Simulation summary

| compound | symmetry | method | remark | formation energy [eV per atom] |
|---|---|---|---|---|
| Ba2CaSnTe4 | P2/m | r²SCAN | - | -1.56 |
| cubic antiperovskite Ni3CuN | - | HSE | - | 0.01 |
| CsHgZn3As3 (cesium mercury zinc arsenide) | Pmm2 | GGA-PBEsol | - | -0.18 |
| Sc3Sb2S | Immm | HSE | - | -1.38 |
| intermetallic V2Ru3 | I4/mmm | r²SCAN-L | doubtful: it includes the strain energy of another functional's geometry | -0.20 |
| NaTaAs2 (sodium tantalum arsenide) | I-42d | GGA-PBEsol | - | 0.00 |
| Ti3Os | Immm | DFT-LDA | - | -0.44 |
| chalcopyrite magnesium silicon diphosphide | - | DFT-LDA | doubtful: it includes the strain energy of another functional's geometry | -0.43 |
| intermetallic LiBaGaBi2 | I-4m2 | r²SCAN+D3(BJ) | doubtful: it includes the strain energy of another functional's geometry | -0.66 |
| β-Ti3Au | Pm-3n | WC | doubtful: it includes the strain energy of another functional's geometry | -0.40 |
| intermetallic MgRuIn | Pmmm | DFT-LDA | - | -0.04 |
| Fr2K4I4BrCl | Cm | PET-MAD-S 1.6 (machine-learned potential) | - | -1.90 |